When Cr3Cs2F12Li (R-3m, rhombohedral) is calculated with r2SCAN+U, the μ_0M_s is 0.39 T.
When Cu2RhY8 (C2/m, monoclinic) is calculated with DFT (r2SCAN), the μ_0M_s is 0.027 T and the spin polarization at the Fermi level is 7 %.
We ran r2SCAN+U on AgPuO3 (Pnma) and found that its μ_0M_s is 0.50 T.
We ran DFT (r2SCAN) on Eu2FGaO3 (P4/nmm, tetragonal) and found that its μ_0M_s is 1.71 T and its spin polarization at the Fermi level is 91 %.
We ran DFT (r2SCAN) on IrMnTiZn (F-43m, cubic) and found that its μ_0M_s is 0.76 T and its spin polarization at the Fermi level is -15 %.
We ran DFT (r2SCAN) on AgBa6Zn2 (Immm, orthorhombic) and found that its μ_0M_s is 0.001 T and its spin polarization at the Fermi level is -21 %.
We ran DFT (r2SCAN) on CrFe4Pd (F-43m, cubic) and found that its μ_0M_s is 1.09 T and its spin polarization at the Fermi level is -54 %.
When BiCLa3 (Cmmm, orthorhombic) is calculated with r2SCAN+rVV10, the μ_0M_s is 0.035 T and the spin polarization at the Fermi level is 0.0 %.
We ran DFT (r2SCAN) on Rb3K(O2)3 (C2/c) and found that its μ_0M_s is 0.12 T and its spin polarization at the Fermi level is -100 %.
We ran r2SCAN+rVV10 on BrCl2Pu (Cc, monoclinic) and found that its μ_0M_s is 0.45 T.
We ran DFT (r2SCAN) on Co3Ga4Ir (I4/mmm, tetragonal) and found that its μ_0M_s is 0.054 T and its spin polarization at the Fermi level is -8 %.
We ran DFT (r2SCAN) on CrMn3Na3Se8 (R-3m, rhombohedral) and found that its μ_0M_s is 0.49 T and its spin polarization at the Fermi level is 100 %.
We ran DFT (r2SCAN) on FeMoTaV (F-43m, cubic) and found that its μ_0M_s is 0.14 T and its spin polarization at the Fermi level is 14 %.
We ran DFT (r2SCAN) on N4NaRb (I4_1/amd, tetragonal) and found that its μ_0M_s is 0.19 T and its spin polarization at the Fermi level is 62 %.
We ran DFT (r2SCAN) on Ca5In2Sb (I4/mcm, tetragonal) and found that its μ_0M_s is 0.027 T and its spin polarization at the Fermi level is -26 %.
When MnNbPt2 (P4/mmm, tetragonal) is calculated with DFT (r2SCAN), the μ_0M_s is 0.37 T and the spin polarization at the Fermi level is -71 %.
When Tl3NpCl6 (P21/c) is calculated with r2SCAN+rVV10, the μ_0M_s is 0.15 T.
We ran r2SCAN+U on F6Li2U (P-31m, trigonal) and found that its μ_0M_s is 0.21 T.
We ran r2SCAN+U+rVV10 on Cl12MnSn5 (C2/m, monoclinic) and found that its μ_0M_s is 0.11 T.
When La3GdZr4O14 (R-3m) is calculated with DFT (r2SCAN), the μ_0M_s is 0.26 T.
When Fe4(P4O13)(PO4)(P2O7) (P-1) is calculated with r2SCAN+U, the μ_0M_s is 0.13 T.
We ran r2SCAN+U on Ba2Cr2F11Y (P3_2, trigonal) and found that its μ_0M_s is 0.40 T.
We ran DFT (r2SCAN) on CeCu2NpO2Se2 (P4mm, tetragonal) and found that its μ_0M_s is 0.25 T.
When Cu2MgO4 (Fd-3m, cubic) is calculated with DFT (r2SCAN), the μ_0M_s is 0.65 T.